DFT results

crystal, space group, system, theory, remark, result
the gas-phase dissociative ionization e⁻ + InHBr → InBr⁺ + H + 2 e⁻, -, -, B2GP-PLYP-D3(BJ)//ωB97X-D3(BJ), not checked against measurements, thermochemical threshold energy at 0 K 9.89 eV
H_i at the (101) twin boundary in MnP-type NiSi, -, one solute per 1.01 nm² of boundary area, r²SCAN, not checked against measurements; the fracture surfaces are metastable, Rice-Wang change in the work of separation per solute atom (negative if embrittling) (solute left where the cleavage finds it) -0.53 eV; change in the work of separation per area (solute left where the cleavage finds it) -0.08 J/m²; free-surface segregation energy from an interstitial site in bulk NiSi (negative if bound) (solute left where the cleavage finds it) -1.31 eV
gaseous SbH2, -, name: antimony dihydride, ωB97X-D3(BJ), -, harmonic wavenumber (mode 1 of 3 in ascending order) 870 cm-1; harmonic wavenumber (mode 2 of 3 in ascending order) 2005 cm-1; harmonic wavenumber (mode 3 of 3 in ascending order) 2007 cm-1
gaseous AlMe2(NHtBu), -, name: (tert-butylamido)dimethylaluminium, B2GP-PLYP-D3(BJ)//ωB97X-D3(BJ), -, vertical ionization energy 8.53 eV
Sn-substituted perovskite BaTiO3 (4 Sn on Ti sites per 8 formula units), -, "one quasi-random cell, stress-free, space group Cc", GGA-PBEsol, not checked against measurements, "lowest zone-center optical phonon (40-atom cell, no LO-TO splitting) 89 cm-1; highest zone-center optical phonon (40-atom cell, no LO-TO splitting) 767 cm-1"
C, Fd-3m, "N migration by the interstitial mechanism, path: the lowest for long-range travel, charge 0", GGA-PBEsol, the same calculation in r2SCAN missed its lab check, migration volume (positive if pressure raises the barrier) 0.0 Å³; slope of the migration barrier with tensile biaxial strain in the (001) plane (minimum over orientations) -100 meV/%; slope of the migration barrier with tensile biaxial strain in the (001) plane (maximum over orientations) 153 meV/%; slope of the migration barrier with tensile strain under uniaxial stress along [110] (minimum over orientations) -181 meV/%; slope of the migration barrier with tensile strain under uniaxial stress along [110] (maximum over orientations) 178 meV/%
gas-phase dissociative electron attachment e⁻ + MoO2Et → Mo(O)Et + O⁻, -, -, PBE0-D3(BJ)//ωB97X-D3(BJ), not checked against measurements, thermochemical threshold energy at 0 K 5.23 eV
shorted metal-ferroelectric-metal structure of Pca2_1 Hf0.5Zr0.5O2(001) with Mo(110) as top and bottom electrodes, -, "8 cation planes thick, ordered alloy, bcc Mo strained to fit the film, abrupt single-domain model, polarization counted from cubic fluorite, with 1/2 H added for each outermost cation at its top interface, polarized away from the top interface, at the interface that the polarization points away from", r2SCAN+rVV10, not checked against measurements, distance from the film's outermost cations to the electrode's first plane 2.83 Å; buckling of the electrode's first plane 0.28 Å; Bader charge of the nearer half of the electrode 4.57 e/nm²; mean Bader charge of the film's outermost H -0.51 e; mean Bader charge of the film's outermost O -1.24 e; greatest height of the film's H beyond its outermost cations 1.79 Å
"disordered RuO2 layer on Ru(0001), with 3.8 OH per nm² (a model of ruthenium's native oxide)", -, "reaction O-[C3H9Si]* + Ru(EtCp)2 → O-Ru(EtCp)* + [C3H9Si]EtCp (Ru(EtCp)2 = bis(ethylcyclopentadienyl)ruthenium) at a full inhibitor layer of (dimethylamino)trimethylsilane (bound by SiMe3(NMe2) + H* → SiC3H9* + C2H7N; 2.5 per nm²), 1.57 nm² cell, gas at 10 Pa", transition-state theory on optB88-vdW//r2SCAN+rVV10, "not checked against measurements; from a constrained structure, not a true saddle; its electronic state is in doubt; one patch of a glass that a learned potential made; with estimated vibrations", log10 of the rate constant of the reaction from the adsorbed state in s⁻¹ (250 °C) -29.1
hexagonal WC, P-6m2, r2SCAN structure, HSE06 + Boltzmann transport with a constant mean free path, the same calculation in r2SCAN missed its lab check, apparent carrier density from the size of the mean Hall coefficient at 295 K 0.457 ×10²² cm⁻³; Hall mobility at 295 K per nm of mean free path 3.39 cm²/(V s)
reaction Ru(CH3)Cp(CO)2* + O* → Ru(CH2)Cp(CO)2* + OH* on Ru(0001), -, -, RPBE//rev-vdW-DF2, -, activation barrier from the separately adsorbed reactants 1.41 eV
fluorinated β-Ga2O3 (010) surface with an F coverage of 11.6 nm⁻², -, "ligand transfer F* + Si(CH3)4 → CH3* + SiF(CH3)3, which hands CH3 to a top Ga atom (originally bonded to 3 F and 2 O), surface unit cell of 1.37 nm²", ωB97M-V//r2SCAN+rVV10, "r2SCAN+rVV10 missed its lab check on barriers; a lower path may exist; the surface is metastable, as it has a lower form", activation barrier (from the adsorbed state) 0.51 eV; transition-state energy (relative to the separated reactants) -0.19 eV; reverse barrier (from the adsorbed products) 1.32 eV